DFT results

K5CuAs2 (#166) / DFT-PBEsol / formation energy: -0.32 eV per atom
HgZn5S4Te2 (#146) / r²SCAN-L / formation energy: -0.66 eV per atom
Ca2IrRhZn4 (#38) / vdW-DF3-opt2 (remark: doubtful: it includes the strain energy of another functional's geometry) / formation energy: -0.40 eV per atom
Co3Ni2AgIn2 (#160) / BEEF-vdW (remark: doubtful: it includes the strain energy of another functional's geometry) / formation energy: 0.25 eV per atom
Ba2CoZnN2 (#47) / DFT-PBEsol / formation energy: -0.38 eV per atom
BaVP2 (#129) / SOGGA (remark: doubtful: it includes the strain energy of another functional's geometry) / formation energy: -0.77 eV per atom
KCaSbCl6 (P312) / DFT-PBEsol / formation energy: -1.70 eV per atom
NiAgSn6 (#143) / PET-OMat-S (machine-learned potential) / formation energy: 0.01 eV per atom
CdHg3S3Te (#160) / N12 / formation energy: -0.18 eV per atom
Zr4NbGa3 (#139) / DFT-r2SCAN / formation energy: -0.47 eV per atom
LiCuS (#63) / DFT-r2SCAN / formation energy: -0.82 eV per atom
H4MnSb3NS6 (R3) / DFT-PBEsol / formation energy: -0.34 eV per atom